Calculated properties

gamma-MoC, under uniaxial strain of -0.5% in the [0001] direction / DFT-LDA / N(E) within ~0.2 eV of EF: 0.209 states/eV per atom / mean Fermi speed: 5.821 10⁵ m/s / elastic strain energy: 0.770 meV atom⁻¹ / stress along the uniaxial loading direction (positive for tension): -4.298 GPa
HfRhGe (P6̄2m), at a pressure of 2 GPa / DFT (PBEsol) / N(E) within ~0.2 eV of EF: 0.660 states/eV per atom
Janus PtSSe (P3m1), (0001)-plane biaxial strain: +1.6% / DFT-LDA (remark: doubtful) / N(E) within ~0.2 eV of EF: 0.161 states/eV per atom
Ba₂AlTaSe₆ (P4/mmm), at a pressure of 3 GPa / DFT (PBE) / N(E) within ~0.2 eV of EF: 0.212 states/eV per atom
CoNiGeSi (Pmn21), on the lattice of PdNiGeSi / WC / N(E) within ~0.2 eV of EF: 0.415 states/eV per atom
Ni2GeSi (Pmc21) / SCAN / N(E) within ~0.2 eV of EF: 0.285 states/eV per atom
LaCo₂Si (R3̄m) / SCAN / N(E) within ~0.2 eV of EF: 0.742 states/eV per atom / mean Fermi speed: 2.775 10⁵ m/s
rock-salt LaAs (Fm3̄m), (001)-plane biaxial strain: -2.4% / PBE+D3(BJ) (remark: doubtful) / N(E) within ~0.2 eV of EF: 0.128 states/eV per atom
SbBN₂ (Cmm2), constrained to the AlBN₂ lattice / DFT-LDA / N(E) within ~0.2 eV of EF: 0.296 states/eV per atom / mean Fermi speed: 4.168 10⁵ m/s
Hf₂Ag (I4/mmm), at a pressure of 1.5 GPa / DFT-LDA / N(E) within ~0.2 eV of EF: 0.425 states/eV per atom / mean Fermi speed: 4.791 10⁵ m/s
Ag₃In₃SnSb (Pmm2), under uniaxial strain of -2.4% in the [010] direction / DFT (PBEsol) / N(E) within ~0.2 eV of EF: 0.362 states/eV per atom / stress along the uniaxial loading direction (positive for tension): -1.814 GPa
NbWMo₂ (P2/m), (001)-plane biaxial strain: +2% / WC / N(E) within ~0.2 eV of EF: 0.483 states/eV per atom / mean Fermi speed: 6.949 10⁵ m/s